Simulation summary

Formula	System	Method	Remark	log10 of the rate constant (s⁻¹) from the adsorbed state at 25 °C	log10 of the rate constant (s⁻¹) from the adsorbed state at 250 °C
α-cristobalite SiO2(101) with 4.9 F per nm²	etch step (*O)SiF3 + Cl(g) → *O• + SiClF3(g) (Cl• breaking the last Si-O back bond, from the Si side; once the site has reacted with 2 HF), 1.63 nm² cell	transition-state theory on HSE06-D3(BJ)//r2SCAN+rVV10 with a CCSD(T) cluster correction	this method missed its lab check on barriers; semilocal DFT tends to lower or remove radicals' barriers	-21.3	-6.6